First-principles data

According to hybrid DFT (HSE06), F on O's site next to Ti on Mg's site in MgO (Fm-3m) (charge +1, spin 1, about C4v symmetry, nucleus: Ti with 5 O at 2.13 to 2.16 Å and 1 F at 2.24 Å, part of the defect and with the most spin) (remark: transition-metal guests' couplings missed their lab check; the orbital term is left out, and may be large) has an axial component of the ⁴⁷Ti hyperfine tensor, (A∥ − a$_{iso}$)/2 of -7.53 MHz.
According to PBEsol on HSE06 geometries, a pair made of Ti at the Hf position and Lu at the Hf position in monoclinic hafnium(IV) oxide (charge 0, spin 1/2, about C1 symmetry, nucleus: Ti with 7 O at 1.82 to 2.24 Å, part of the defect, 2.08 Å from the atom with the most spin) (remark: transition-metal guests' couplings missed their lab check; the orbital term is left out, and may be large) has an axial component of the ⁴⁷Ti hyperfine tensor, (A∥ − a$_{iso}$)/2 of -0.14 MHz.